Simulation summary

Cd4S3Se (C2/m), (010) surface, 5.8 Å film by LDA => density of states within about 0.2 eV of the Fermi level 0.413 states/eV per atom
NiInGe (110) surface (F4̄3m), film thickness 8.4 Å by GGA-PBEsol => density of states within about 0.2 eV of the Fermi level 0.617 states/eV per atom
HfVS2Se2 (C2/m), sheet, 1 layer by rVV10 => density of states within about 0.2 eV of the Fermi level 0.435 states/eV per atom, spin polarisation near the Fermi level 84.19 %, largest spin moment on one atom 1.160 μB
SrNiGe2 (Cmcm) by r²SCAN => density of states within about 0.2 eV of the Fermi level 0.484 states/eV per atom
SnZnSc (010) surface (Pnma), film thickness 6.4 Å by GGA-PBEsol => density of states within about 0.2 eV of the Fermi level 0.640 states/eV per atom
TaMoFe4 (P-3m1), (10-10) surface, 8.1 Å film by r²SCAN (remark: doubtful) => density of states within about 0.2 eV of the Fermi level 1.016 states/eV per atom, spin polarisation near the Fermi level -7.57 %, largest spin moment on one atom 2.809 μB
Cu₂V (101̄1) surface (P6/mmm), film thickness 10.0 Å by GGA-PBEsol => density of states within about 0.2 eV of the Fermi level 0.589 states/eV per atom
NiHf₂GeSi (010) surface (C2/m), film thickness 3.9 Å by r2SCAN+rVV10 => density of states within about 0.2 eV of the Fermi level 0.627 states/eV per atom
D022 niobium trialuminide (100) surface, film thickness 7.6 Å by r²SCAN => density of states within about 0.2 eV of the Fermi level 0.548 states/eV per atom
AgPdZr (P6₃/mmc) by rev-vdW-DF2 => density of states within about 0.2 eV of the Fermi level 0.688 states/eV per atom
Sc₄CP₂ (010) surface (Pbam), film thickness 10.3 Å by GGA-PBEsol => density of states within about 0.2 eV of the Fermi level 0.879 states/eV per atom
Nb₂HfTe₆ (C2/m), ultrathin sheet, 1 ML by r2SCAN+rVV10 => density of states within about 0.2 eV of the Fermi level 0.666 states/eV per atom